DFT results

tetragonal Ta-Mo compound Ta5Mo in P4/mmm; PBEsol; volume per atom 17 Å³ per atom